[hybrid DFT (HSE06)] F11NaTiZr2 (C2/m), S substitutional on F (SF) (site 1 of 5), 1 in 22: computed max. energy gap near E_F = 1.361 eV, computed ε(lowest unoccupied) − ε(highest occupied) = 0.142 eV, net spin magnetisation per cell = 3 Bohr magnetons, maximum local spin moment = 1.091 Bohr magnetons
[hybrid DFT (HSE06)] AsCuO4Pb (P-1), neutral Cu-on-Pb antisite defect (CuPb), 28-atom cell: computed max. energy gap near E_F = 2.345 eV, computed ε(lowest unoccupied) − ε(highest occupied) = 0.841 eV, net spin magnetisation per cell = 1 Bohr magnetons, maximum local spin moment = 0.763 Bohr magnetons
[DD-RSH-CAM] CrHg5O6 (C2/c), neutral Hg vacancy (site 2 of 3), 24-atom cell: computed max. energy gap near E_F = 1.995 eV, computed ε(lowest unoccupied) − ε(highest occupied) = 1.995 eV
[DFT-PBEsol] NNbO3Zr (P21): computed max. energy gap near E_F = 2.509 eV, computed ε(lowest unoccupied) − ε(highest occupied) = 2.509 eV
[r²SCAN+rVV10] BiNSr2Zn (P21/m), Sb substitutional on Bi (SbBi), 1 in 6: computed max. energy gap near E_F = 0.480 eV, computed ε(lowest unoccupied) − ε(highest occupied) = 0.480 eV
[r²SCANh] BaCoH6K (F-43m), neutral H interstitial (H_i), 36-atom cell: computed max. energy gap near E_F = 1.788 eV, computed ε(lowest unoccupied) − ε(highest occupied) = 0.931 eV, net spin magnetisation per cell = 1 Bohr magnetons, maximum local spin moment = 0.772 Bohr magnetons
[DFT (LDA)] ordered Mg0.5Cd0.5S (R3m), neutral Mg interstitial (Mg_i), 32-atom cell: computed max. energy gap near E_F = 0.895 eV, computed ε(lowest unoccupied) − ε(highest occupied) = 0.159 eV
[hybrid DFT (HSE06)] BBaF2GaO3 (P63/m): computed max. energy gap near E_F = 7.214 eV, computed ε(lowest unoccupied) − ε(highest occupied) = 7.214 eV